Relaxed structures from a DFT study of these cases:
- C on O's site with added F near the interface of amorphous HfO2 on amorphous In2O3
- C on O's site near the interface of amorphous HfO2 on amorphous In2O3

They can include metastable forms and reference structures, such as a clean host or a free molecule. Learned potentials proposed many of the starting structures, and made any amorphous part.

A periodic cell (Hf40In52O158), relaxed in r2SCAN:
250
Lattice="11 0 0 0 11 0 0 0 26.2338" pbc="T T T"
O 10.926 9.541 0.064
Hf 7.743 8.257 0.214
O 5.906 9.557 0.223
Hf 5.482 5.601 0.269
O 9.536 7.211 0.263
O 10.994 4.642 0.456
In 9.858 0.295 0.594
O 1.111 0.865 0.59
O 3.852 6.616 0.632
O 7.762 0.943 0.726
In 1.778 5.802 0.718
O 2.735 3.759 1.004
O 2.864 9.7 1.183
In 5.77 0.42 1.377
In 0.795 2.955 1.416
O 3.805 1.332 1.588
In 4.462 8.416 1.585
O 8.706 9.433 1.676
O 6.538 7.399 1.765
O 9.945 2.03 1.869
In 7.969 2.897 2.029
In 10.7 8.439 1.999
O 5.566 4.723 2.05
O 1.448 7.334 2.225
In 2.175 0.183 2.499
O 6.129 2.092 2.635
In 4.217 3.137 2.672
O 1.028 4.82 2.927
O 5.628 10.12 3.106
O 8.209 4.704 3.154
O 0.253 10.231 3.191
O 1.399 1.991 3.291
In 7.481 9.095 3.306
In 6.441 5.991 3.47
O 4.285 7.472 3.518
In 10.144 5.377 3.624
O 9.783 7.462 3.683
In 10.327 1.409 3.884
In 2.367 6.472 3.879
O 8.29 1.937 4.061
O 3.493 4.531 4.17
O 2.78 10.53 4.477
In 6.378 0.936 4.553
O 4.377 2.013 4.59
O 7.024 7.613 4.636
O 10.417 3.447 4.712
In 1.569 3.615 4.687
O 7.906 10.364 4.902
In 4.292 9.005 4.975
In 0.933 9.685 5.222
In 8.284 3.613 5.415
O 6.395 5.035 5.404
O 2.295 8.036 5.428
O 1.269 5.581 5.633
O 10.743 0.493 5.693
O 9.247 5.511 5.739
In 8.869 7.534 5.673
In 4.793 3.726 5.774
In 3.301 0.894 6.077
O 5.179 10.68 6.066
O 6.709 2.412 6.162
O 1.854 2.498 6.42
O 10.34 8.845 6.453
In 9.039 10.614 6.587
O 4.68 8.004 6.869
In 10.77 4.86 7.055
In 5.987 6.303 7.126
In 2.613 6.669 7.103
O 4.149 5.19 7.188
O 7.52 7.893 7.343
O 1.925 10.736 7.322
O 4.255 2.4 7.399
O 9.782 2.961 7.4
In 0.405 1.469 7.558
In 6.059 1.523 7.942
In 5.901 9.451 7.86
O 7.503 10.95 7.972
O 1.6 4.895 8.203
O 10.259 6.518 8.323
O 7.606 4.966 8.398
O 10.187 10.897 8.385
In 3.014 3.491 8.624
In 0.15 8.899 8.58
O 4.708 0.116 8.841
O 1.781 7.605 8.763
In 8.312 6.909 9.039
In 8.72 3.268 9.258
O 5.824 6.608 9.26
In 2.61 10.854 9.332
O 1.659 1.914 9.386
O 6.759 2.528 9.538
In 0.724 5.891 9.807
O 9.438 8.634 9.805
O 10.434 4.179 9.923
In 8.613 10.627 9.919
In 6.182 4.598 10.037
O 6.611 9.413 9.951
O 4.171 4.173 10.238
O 3.728 9.279 10.424
O 1.031 9.923 10.354
O 9.277 1.584 10.647
In 5.338 7.809 10.849
In 5.238 10.724 10.923
In 0.334 2.735 11.075
O 8.036 6.867 11.141
O 7.736 4.038 11.368
O 1.553 4.606 11.45
O 0.528 7.13 11.492
In 2.096 8.591 11.606
O 6.783 6.444 11.81
In 9.653 8.194 11.911
O 3.701 7.009 12.004
In 3.48 4.913 12.101
O 8.743 10.135 12.084
In 7.937 2.172 12.265
O 6.435 0.737 12.364
In 4.147 1.569 12.594
O 5.519 9.032 12.618
O 0.712 1.593 12.737
O 10.081 3.906 12.956
In 0.334 5.586 13.046
O 4.642 3.509 13.074
In 8.203 5.143 13.11
In 10.371 0.004 13.279
O 0.019 9.067 13.36
O 9.533 6.771 13.468
O 2.906 9.142 13.473
In 7.085 9.988 13.561
O 9.182 1.578 13.95
O 7.163 3.231 14.06
Hf 4.322 7.824 14.072
O 1.513 4.147 14.227
O 4.043 5.758 14.17
Hf 0.134 2.728 14.516
O 3.885 0.971 14.573
O 6.856 5.671 14.591
O 8.657 9.264 14.828
In 2.277 10.581 14.798
Hf 5.389 4.194 14.863
O 0.793 6.542 14.893
O 0.515 0.652 15.141
O 5.983 8.22 15.066
O 6.927 0.353 15.234
Hf 10.445 8.082 15.208
Hf 7.987 2.229 15.646
O 9.643 3.668 15.642
Hf 2.449 5.521 15.572
O 1.146 9.057 15.767
O 3.565 3.803 15.948
O 3.303 7.372 15.951
O 9.099 6.577 16.22
Hf 7.009 6.922 16.247
Hf 4.944 0.679 16.319
O 5.94 2.682 16.295
O 3.744 10.006 16.358
O 9.248 0.896 16.626
O 0.939 2.606 16.571
Hf 8.17 10.16 16.633
O 5.616 5.456 16.707
O 9.928 9.124 17.028
Hf 9.354 4.849 17.272
Hf 2.407 8.674 17.267
Hf 0.175 0.939 17.407
O 7.188 8.553 17.446
O 8.037 3.328 17.499
O 1.915 5.183 17.455
O 6.373 0.032 17.616
O 3.641 1.293 17.71
Hf 2.61 3.181 17.692
Hf 6.259 4.128 18.028
O 0.843 7.534 18.132
O 1.358 10.411 18.063
O 7.62 5.747 18.237
O 4.43 3.569 18.582
O 10.652 4.583 18.738
O 8.561 10.255 18.863
O 10.075 1.648 19.034
O 1.488 1.763 18.963
Hf 10.294 8.718 19.005
Hf 6.556 9.756 19.134
O 3.212 9.071 19.196
Hf 2.916 0.197 19.407
Hf 1.296 5.918 19.368
O 5.851 7.94 19.521
O 2.141 3.959 19.678
O 3.243 6.28 19.703
O 9.078 7.383 19.826
O 4.95 10.785 19.94
Hf 0.229 3.048 20.123
O 6.173 4.574 20.113
Hf 7.18 6.508 20.218
Hf 8.962 0.645 20.424
O 10.579 10.098 20.431
Hf 4.106 3.777 20.543
O 7.225 1.874 20.594
O 0.513 7.623 20.628
Hf 4.058 7.751 20.593
O 3.682 1.795 20.796
O 7.2 10.324 21.06
O 0.309 5.058 21.174
O 2.024 10.803 21.248
O 9.592 2.589 21.328
O 8.476 5.245 21.286
Hf 5.638 0.867 21.534
O 5.515 6.707 21.61
Hf 7.488 3.575 21.811
Hf 9.916 6.661 21.854
Hf 0.914 9.221 21.868
O 1.103 2.586 21.989
O 3.216 4.801 22.023
O 7.859 7.684 21.987
O 5.4 2.946 22.149
O 2.806 8.114 22.137
O 9.279 0.25 22.391
O 10.047 8.636 22.7
O 4.293 0.019 22.753
Hf 2.504 1.161 22.829
Hf 8.062 9.653 22.898
Hf 1.326 4.552 23.025
O 6.523 4.832 23.24
O 0.623 6.552 23.243
Hf 10.253 1.884 23.263
Hf 6.6 6.841 23.419
O 6.809 0.375 23.534
O 8.226 2.83 23.491
Hf 4.481 4.462 23.621
O 0.81 0.635 23.712
O 6.208 8.877 23.657
O 3.035 2.885 23.841
O 9.155 6.378 23.893
O 1.207 9.086 23.924
O 10.764 3.755 24.014
O 4.667 6.461 24.141
Hf 2.687 7.361 24.104
O 2.527 5.298 24.503
Hf 5.073 10.365 24.544
Hf 10.501 7.948 24.736
O 8.628 9.126 24.831
O 3.136 0.478 24.881
O 9.407 1.209 25.012
O 3.589 8.971 24.954
Hf 7.47 1.844 25.092
In 9.423 4.853 25.354
O 4.987 3.944 25.526
O 6.925 6.633 25.508
O 5.508 1.207 25.576
O 1.311 7.408 25.668
Hf 1.865 10.111 25.659
In 3.562 2.296 25.884
O 7.902 3.642 26.186
